r2SCAN+rVV10 gives bis(1-dimethylamino-2-propoxo)copper adsorbed on bare TiN(100) (1.78 nm² cell) (remark: not checked against measurements; the adsorbed molecule has a nearly broken bond) an adsorption energy of the intact molecule, negative when bound of -4.40 eV.
rev-vdW-DF2//r2SCAN+rVV10 gives tricarbonyl(cycloheptatriene)molybdenum adsorbed on a full inhibitor layer of butylphosphonic acid (bound by BuPO3H2 → PC4H10O3* + ½ H2; 5.4 per nm²), less one molecule per cell, on bare W(110) (1.48 nm² cell) (remark: not checked against measurements; the reference layer relaxed to a lower form) an adsorption energy of the intact molecule, negative when bound of -0.69 eV.